Simulation summary

1. Y2ScGa9 (space group P4/mmm), Ti substituting for Y, 1 in 4: SevenNet-l3i5 (machine-learned potential) substitution energy 0.95 eV